Calculated properties

When the NiSi2(001)/Pca2_1-HfO2(001)/NiSi2(001) junction in short circuit with Si termination of both electrodes (single-domain film of 8 cation layers, abrupt interfaces, fluorite NiSi2 coherently strained to the film, cubic fluorite as the polarization reference) is calculated with RPBE on r2SCAN+rVV10 geometries (remark: the same calculation in HSE06 missed its lab check; the electrode is strained by up to 6.7%; an electrode reconstructed), the E_C − E_F at the interface that the polarisation points away from is 1.68 eV, the Φ_n (P pointing toward the interface) is 1.47 eV, the p-type SBH (polarization away from the interface) is 2.85 eV and the p-type Schottky barrier with polarisation pointing towards the interface is 3.06 eV.

We ran HSE06 band edges on the r2SCAN+rVV10 line-up on a shorted capacitor of polar (Pca21) Hf0.5Zr0.5O2 (111) between Rh(111) electrodes (6 cation planes thick, ordered alloy, fcc Rh strained to fit the film, abrupt single-domain model, polarization counted from cubic fluorite) (remark: this method missed its lab check) and found that its E_C − E_F at the interface that the polarisation points away from is 2.48 eV, its Φ_n (P pointing toward the interface) is 2.58 eV, its p-type SBH (polarization away from the interface) is 3.27 eV and its p-type Schottky barrier with polarisation pointing towards the interface is 3.17 eV.

We ran LDA on r2SCAN+rVV10 geometries on a short-circuited TaC(111)/Al0.75Sc0.25N(0001)/TaC(111) capacitor with a wurtzite film and Ta-terminated electrodes (8 cation layers thick, ordered alloy with minority cations in zigzag chains, rock-salt TaC strained to match the film, abrupt interfaces, single domain) (remark: the same calculation in HSE06 missed its lab check) and found that its E_C − E_F at the interface that the polarisation points away from is 1.34 eV, its Φ_n (P pointing toward the interface) is 0.52 eV, its p-type SBH (polarization away from the interface) is 2.06 eV and its p-type Schottky barrier with polarisation pointing towards the interface is 2.87 eV.

When tetragonal-phase (P4mm) KNbO3(001) with NiO2-terminated LaNiO3(001) top and bottom contacts shorted together (monodomain ferroelectric of 17 cation planes with KO terminations, cubic-perovskite-type LaNiO3 epitaxially strained to it, atomically sharp interfaces) is calculated with HSE06 band edges on the r2SCAN+rVV10 line-up (remark: this method missed its lab check; sensitive to spin; carriers spilled into the film in r2SCAN+rVV10, so barriers and fields reflect a pinned band edge, not the interface), the E_C − E_F at the interface that the polarisation points away from is 2.42 eV, the Φ_n (P pointing toward the interface) is 1.63 eV, the p-type SBH (polarization away from the interface) is 0.49 eV and the p-type Schottky barrier with polarisation pointing towards the interface is 1.27 eV.